DFT results

Calculations on Al2Po3 (Imm2) with r²SCAN+rVV10 shifted to the HSE06 gap yield a n∞ of 3.10, an electronic part of the relative permittivity (εel) of 9.61, a real part of the complex refractive index at 589 nm of 3.54, a static electronic birefringence of 0.039, a 589 nm birefringence of 0.486 and a direct absorption onset at α = 1 μm⁻¹ of 1.18 eV.
Calculations on β-Li2TiO3 (C2/c) with r²SCAN shifted to the HSE06 gap yield a n∞ of 2.06, an electronic part of the relative permittivity (εel) of 4.23, a real part of the complex refractive index at 589 nm of 2.11, a static electronic birefringence of 0.117, a 589 nm birefringence of 0.132 and an Abbe's number of 27.
Calculations on CrF₅ (Pbcm, orthorhombic) with r²SCAN+U+rVV10 shifted to the HSE06 gap yield a n∞ of 1.76, an electronic part of the relative permittivity (εel) of 3.10, a real part of the complex refractive index at 589 nm of 1.81, a static electronic birefringence of 0.133, a 589 nm birefringence of 0.153 and an Abbe's number of 21.
With r²SCAN shifted to the HSE06 gap, we obtain for Na₅PaO₅ (C2/m, monoclinic) a n∞ of 1.72, an electronic part of the relative permittivity (εel) of 2.96, a real part of the complex refractive index at 589 nm of 1.75, a static electronic birefringence of 0.034, a 589 nm birefringence of 0.034 and an Abbe's number of 32.
Calculations on NaSr2NpTe4 (P2/m) with r²SCAN+rVV10 shifted to the HSE06 gap yield a n∞ of 2.51, an electronic part of the relative permittivity (εel) of 6.28, a real part of the complex refractive index at 589 nm of 2.81, a static electronic birefringence of 0.100, a 589 nm birefringence of 0.165 and a direct absorption onset at α = 1 μm⁻¹ of 1.87 eV.
Calculations on Ca₄PNBr₂ (P2/m, monoclinic) with r²SCAN shifted to the HSE06 gap yield a n∞ of 2.22, an electronic part of the relative permittivity (εel) of 4.95, a real part of the complex refractive index at 589 nm of 2.42, a static electronic birefringence of 0.037, a 589 nm birefringence of 0.164 and a direct absorption onset at α = 1 μm⁻¹ of 2.27 eV.
Calculations on LuSbI6 (C2) with r²SCAN+rVV10 shifted to the HSE06 gap yield a n∞ of 2.42, an electronic part of the relative permittivity (εel) of 5.85, a real part of the complex refractive index at 589 nm of 2.65, a static electronic birefringence of 0.073, a 589 nm birefringence of 0.113 and an Abbe's number of 7.1.
With r²SCAN shifted to the HSE06 gap, we obtain for LiBe₄P₃ (R3̄m, rhombohedral) a n∞ of 2.93, an electronic part of the relative permittivity (εel) of 8.61, a real part of the complex refractive index at 589 nm of 3.20, a static electronic birefringence of 0.090, a 589 nm birefringence of 0.107 and a direct absorption onset at α = 1 μm⁻¹ of 2.75 eV.